Calculations on SrCaAgMg in P2_1/m with DFT (PBEsol) yield an average DOS within approximately ±0.4 eV of the Fermi level of 0.716 states/eV per atom and an energy difference ΔE with respect to the Pm ordered configuration of -26.37 meV atom⁻¹.
Calculations on SrPtSi3 in I4mm with DFT (PBEsol) yield a lowest optical phonon frequency at Γ (imaginary shown as negative) of 121.4 cm⁻¹.
With r²SCANh, we obtain for Pb2SnS3 in Amm2 a computed bandgap energy of 1.4 eV.
With DFT (PBEsol), we obtain for Cr6FeCoB4 in Amm2 (+1.6% biaxial strain parallel to (001)) an average DOS within approximately ±0.4 eV of the Fermi level of 0.782 states/eV per atom, a strain energy of 8.481 meV atom⁻¹ and a direction-averaged in-plane stress σ_ip (positive for tension) of 9.490 GPa.
With DFT (PBEsol), we obtain for Pb2CdZnSe4 in Pmmm an enthalpy of formation of -0.4 eV per atom.
With SG4, we obtain for thiourea (CH4N2S) in Pnma (at 4 GPa) a CBM effective mass of 1.26 m0.
Calculations on Cd5Zn2Se3Te4 in Imm2 (constrained to the Pb5Zn2Se3Te4 lattice) with DFT (PBEsol) yield a ⟨d_NN⟩ of 2.805 Å and a mean bond length between the Cd site and its 6 nearest neighbours of 3.083 Å.
With DFT-LDA, we obtain for Hf3C2Sb in P6_3/mmc (+1.5% biaxial strain parallel to (0001)) a mean atomic volume of 15 A^3/atom.